We ran r2SCAN on a neutral vacant nitrogen site (Vac_N) in DyTaN₂ (dysprosium tantalum nitride) [No. 62] (remark: 4f moments left out) and found that its change in total supercell magnetisation on introducing a vacancy is 0.00 μB.